HSE06 ΔSCF on r2SCAN+rVV10 geometries run on bare monoclinic HfO2(-111), C atom (bonded to H, 2 C and Co; one of 5 alike) of intact adsorbed CoCp(CO)2, coverage 0.76 per nm² (remark: its lab check passed, but had no case like this) finished: C 1s core ionization energy (relative to the vacuum level of the surface with no adsorbate, calibrated using one experimental peak) = 289.73 eV
PBEsol ΔSCF on r2SCAN+rVV10 geometries run on a-Al2O3 (7.2 OH/nm²), C atom (bonded to 3 H and C; one of 8 alike) of intact adsorbed Hf(NEt2)4, areal coverage of 0.45 per square nanometer (remark: its lab check passed, but had no case like this; one small patch, and a learned potential made the glass; the surface is metastable, as it has a lower form; at best metastable, as a reacted form is lower) finished: C 1s core ionization energy (relative to the vacuum level of the surface with no adsorbate, calibrated using one experimental peak) = 289.08 eV